{"formula": "monoclinic Mg4Ag3Ga4", "sg": "C2/m", "xc": "DFT-r2SCAN", "imaginary part of the interband dielectric function at 0.5 eV": 92, "imaginary part of the interband dielectric function at 0.75 eV": 48, "imaginary part of the interband dielectric function at 1 eV": 29, "imaginary part of the interband dielectric function at 1.25 eV": 27, "imaginary part of the interband dielectric function at 1.5 eV": 34, "imaginary part of the interband dielectric function at 2 eV": 25}
{"formula": "monoclinic Ca2AuGe2", "sg": "C2/m", "xc": "DFT-r2SCAN", "imaginary part of the interband dielectric function at 3 eV": 16, "imaginary part of the interband dielectric function at 5 eV": 5.6}
{"formula": "tetragonal copper(I) selenide", "sg": "P4212", "xc": "DFT-r2SCAN", "imaginary part of the interband dielectric function at 3 eV": 8.7, "imaginary part of the interband dielectric function at 5 eV": 5.9}
{"formula": "rhombohedral Mg5Al9", "sg": "R-3m", "xc": "DFT-r2SCAN", "imaginary part of the interband dielectric function at 0.5 eV": 193, "imaginary part of the interband dielectric function at 0.75 eV": 139, "imaginary part of the interband dielectric function at 1 eV": 84, "imaginary part of the interband dielectric function at 1.25 eV": 62, "imaginary part of the interband dielectric function at 1.5 eV": 42, "imaginary part of the interband dielectric function at 2 eV": 24}